Within ωB97X-D3(BJ), the encounter complex for gas-phase conversion of TiH$_{3}$Cl and BH$_{3}$ into TiH$_{4}$ and BH$_{2}$Cl by ligand exchange (calculated as a singlet) is found to have a boron–chlorine distance for the bond that the reaction forms of 3.83 Å and a Mayer bond order of the B–Cl bond formed in the reaction of 0.00.

gaseous BCl2(NC4H8) (name: dichloro(pyrrolidino)borane) was studied in ωB97X-D3(BJ), where its B–Cl distance (center to ligand) equals 1.770 Å, its internuclear separation R(B–N) equals 1.381 Å, its ∠Cl–B–Cl equals 118 degrees and its Cl-B-N bond angle equals 121 degrees.

Within ωB97X-D3(BJ), the bimolecular gas-phase addition step BCl$_{3}$ + OsO$_{4}$ → OsO$_{3}$(BCl$_{2}$O)Cl is found to have a product B-Cl distance for the bond that was broken of 3.26 Å, a Mayer bond order (MBO) of the cleaved B–Cl bond in the product of 0.00, a length of the newly formed Os–Cl bond in the product of 2.31 Å, a Mayer bond order (MBO) of the newly formed Os–Cl bond in the product of 0.95, a length of the newly formed B–O bond in the product of 1.34 Å and a Mayer bond order (MBO) of the newly formed B–O bond in the product of 1.33.